First-principles data

When Zr2TiNiPd3As4 (space group Pm, #6) is calculated with r2SCAN meta-GGA, the quadrupole coupling size (Ni) is 4.15 MHz and the highest NQR line (Ni) is 2.10 MHz.
We ran r2SCAN meta-GGA on LaGdTl6 (space group P4/mmm, #123) and found that its quadrupole coupling size (Gd) is 53.4 MHz and its highest NQR line (Gd) is 26.7 MHz.
When La2Pd6Ge (space group R-3m) is calculated with r2SCAN meta-GGA, the quadrupole coupling size (Pd) is 166 MHz, the highest NQR line (Pd) is 45.6 MHz, the field gradient Vzz (Ge) is -5.63 ×10²¹ V/m², the field gradient's asymmetry (Ge) is 0.00, the quadrupole coupling size (Ge) is 26.7 MHz and the highest NQR line (Ge) is 4.44 MHz.
When La4Ag3O4S4 (space group I-42m, #121) is calculated with r2SCAN meta-GGA, the quadrupole coupling size (S) is 9.76 MHz and the highest NQR line (S) is 4.91 MHz.
When Sc5Mg2Cu2In (space group P4/mbm, #127) is calculated with r2SCAN meta-GGA, the quadrupole coupling size (Cu) is 11.4 MHz, the highest NQR line (Cu) is 6.51 MHz, the field gradient Vzz (In) is 8.31 ×10²¹ V/m², the field gradient's asymmetry (In) is 0.00, the quadrupole coupling size (In) is 155 MHz and the highest NQR line (In) is 25.9 MHz.
When CaPd4Ga2Al (space group R-3m) is calculated with r2SCAN meta-GGA, the quadrupole coupling size (Ga) is 28.6 MHz, the highest NQR line (Ga) is 14.3 MHz, the field gradient Vzz (Al) is -0.76 ×10²¹ V/m², the field gradient's asymmetry (Al) is 0.00, the quadrupole coupling size (Al) is 2.70 MHz and the highest NQR line (Al) is 0.811 MHz.
We ran r2SCAN+rVV10 on C15H11NO3S (space group P-1, #2) and found that its quadrupole coupling size (S) is 57.2 MHz and its highest NQR line (S) is 31.4 MHz.
We ran r2SCAN meta-GGA on LaCu3In2 (space group Cmmm, #65) and found that its quadrupole coupling size (In) is 91.9 MHz and its highest NQR line (In) is 15.3 MHz.
When BaNi6B4 (space group P-3m1, #164) is calculated with r2SCAN meta-GGA, the quadrupole coupling size (Ni) is 6.86 MHz and the highest NQR line (Ni) is 3.81 MHz.
We ran r2SCAN+rVV10 on RbSrCdCl5 (space group C2/c, #15) and found that its quadrupole coupling size (Sr) is 45.7 MHz, its highest NQR line (Sr) is 7.61 MHz, its field gradient Vzz (Cd) is 4.21 ×10²¹ V/m² and its field gradient's asymmetry (Cd) is 0.74.
When Mn4Ni2GeSi (space group P-4m2) is calculated with r2SCAN meta-GGA, the quadrupole coupling size (Ge) is 17.5 MHz, the highest NQR line (Ge) is 2.91 MHz, the field gradient Vzz (Si) is 0.67 ×10²¹ V/m² and the field gradient's asymmetry (Si) is 0.00.
We ran r2SCAN+U on Ag3MnCl2F6 (space group C2/m, #12) and found that its quadrupole coupling size (Cl) is 28.3 MHz and its highest NQR line (Cl) is 14.4 MHz.
We ran r2SCAN meta-GGA on ZrNi4Al8 (space group I4/mmm, #139) and found that its quadrupole coupling size (Ni) is 12.9 MHz and its highest NQR line (Ni) is 6.52 MHz.
We ran r2SCAN meta-GGA on Sr2CaSbO6 (space group P2_1/c, #14) and found that its quadrupole coupling size (Ca) is 0.992 MHz, its highest NQR line (Ca) is 0.201 MHz, its field gradient Vzz (Sb) is -1.91 ×10²¹ V/m², its field gradient's asymmetry (Sb) is 0.76, its quadrupole coupling size (Sb) is 25.1 MHz and its highest NQR line (Sb) is 6.89 MHz.
When ScHfGe4 (space group Amm2, #38) is calculated with r2SCAN meta-GGA, the quadrupole coupling size (Hf) is 268 MHz and the highest NQR line (Hf) is 56.9 MHz.
We ran r2SCAN meta-GGA on HfZr2TiO (space group P4/mmm, #123) and found that its quadrupole coupling size (Zr) is 7.94 MHz, its highest NQR line (Zr) is 2.35 MHz, its field gradient Vzz (Ti) is -1.20 ×10²¹ V/m², its field gradient's asymmetry (Ti) is 0.00, its quadrupole coupling size (Ti) is 7.18 MHz and its highest NQR line (Ti) is 1.54 MHz.
When LaZn2PN4 (space group I-42m, #121) is calculated with r2SCAN meta-GGA, the quadrupole coupling size (Zn) is 24.5 MHz, the highest NQR line (Zn) is 7.34 MHz, the field gradient Vzz (P) is 0.101 ×10²¹ V/m², the field gradient's asymmetry (P) is 0.00, the field gradient Vzz (N) is -3.95 ×10²¹ V/m² and the field gradient's asymmetry (N) is 0.29.
We ran r2SCAN meta-GGA on Mg5Ge2Bi2 (space group Cmce, #64) and found that its quadrupole coupling size (Bi) is 569 MHz and its highest NQR line (Bi) is 94.7 MHz.
When KBiCdBr6 (space group P-31c, #163) is calculated with r2SCAN+rVV10, the quadrupole coupling size (Br) is 146 MHz and the highest NQR line (Br) is 78.2 MHz.
We ran r2SCAN meta-GGA on Sr2Ru2O7 (space group Fd-3m, #227) and found that its quadrupole coupling size (Ru) is 9.20 MHz and its highest NQR line (Ru) is 2.56 MHz.
When InGaF6 (space group P-31c) is calculated with r2SCAN meta-GGA, the quadrupole coupling size (Ga) is 2.73 MHz, the highest NQR line (Ga) is 1.36 MHz, the field gradient Vzz (F) is 13.0 ×10²¹ V/m² and the field gradient's asymmetry (F) is 0.30.
When NaCdAlCl6 (space group P312, #149) is calculated with r2SCAN+rVV10, the quadrupole coupling size (Cl) is 20.6 MHz and the highest NQR line (Cl) is 11.3 MHz.
We ran r2SCAN+rVV10 on Cs2Hg2ThS5 (space group P2/c, #13) and found that its quadrupole coupling size (Th) is 1044 MHz and its highest NQR line (Th) is 283 MHz.
When Hf4Mn (space group I4/m, #87) is calculated with r2SCAN meta-GGA, the quadrupole coupling size (Mn) is 6.14 MHz and the highest NQR line (Mn) is 1.84 MHz.
When ordered Ba0.2Ca0.8 (space group I4/m, #87) is calculated with r2SCAN meta-GGA, the quadrupole coupling size (Ca) is 0.592 MHz and the highest NQR line (Ca) is 0.121 MHz.
When Rb2Ti(PO4)2 (space group P-3) is calculated with r2SCAN meta-GGA, the quadrupole coupling size (Ti) is 6.37 MHz, the highest NQR line (Ti) is 1.37 MHz, the field gradient Vzz (P) is -2.57 ×10²¹ V/m² and the field gradient's asymmetry (P) is 0.00.
When Sc3Co2In (space group P4/mmm, #123) is calculated with r2SCAN meta-GGA, the quadrupole coupling size (In) is 144 MHz and the highest NQR line (In) is 24.0 MHz.
When Ba2Ag5GaAl4 (space group Amm2) is calculated with r2SCAN meta-GGA, the quadrupole coupling size (Al) is 4.04 MHz and the highest NQR line (Al) is 1.11 MHz.
We ran r2SCAN meta-GGA on BaPd4In6 (space group I-42m, #121) and found that its quadrupole coupling size (Pd) is 71.4 MHz and its highest NQR line (Pd) is 20.7 MHz.
We ran r2SCAN meta-GGA on PdAu6In (space group Amm2) and found that its quadrupole coupling size (In) is 75.0 MHz and its highest NQR line (In) is 12.4 MHz.
When ordered Ba2AsI0.5Cl0.5 (space group P2/m, #10) is calculated with r2SCAN+rVV10, the quadrupole coupling size (Cl) is 1.12 MHz and the highest NQR line (Cl) is 0.593 MHz.
We ran r2SCAN+rVV10 on 2H-VS2 and found that its quadrupole coupling size (S) is 8.65 MHz and its highest NQR line (S) is 4.32 MHz.